First-principles data

Compound  System  Functional  Remark  log10 of the net rate per site in s⁻¹ at 150 °C, for this reaction in the absence of competing ones  log10 of the net rate per site in s⁻¹ at 250 °C, for this reaction in the absence of competing ones  log10 of the net rate per site in s⁻¹ at 350 °C, for this reaction in the absence of competing ones
amorphous Al2O3 with 7.2 OH per nm²  reaction O-[C3H9Si]* + AlMe2(OiPr) → O-AlMe(OiPr)* + [C3H9Si]Me (AlMe2(OiPr) = isopropoxodimethylaluminium) at a full inhibitor layer of (dimethylamino)trimethylsilane (bound by SiMe3(NMe2) + H* → SiC3H9* + C2H7N; 2.7 per nm²), 1.11 nm² cell, gas at 10 Pa  transition-state theory on optB88-vdW//r2SCAN+rVV10  not checked against measurements; one patch of a glass that a learned potential made; the slab has a lower form; with estimated vibrations  -8.7  -8.2  -7.8
amorphous Si3N4 film surface with NH2 and NH site densities of 4.3 and 4.3 nm⁻², respectively  reaction N-H* + HfCl4 → N-HfCl3* + HCl at a full inhibitor layer of methanesulfonic acid (bound by MeSO3H + NH2* → CH3SO3* + NH3; 3.4 per nm²), 1.16 nm² periodic slab, gas held at 10 Pa  transition-state theory on ωB97M-V//r2SCAN+rVV10  not checked against measurements; its edge-sharing tetrahedra may be unusually reactive; one patch of a glass that a learned potential made; the slab has a lower form; with estimated vibrations  -13.0  -8.0  -5.2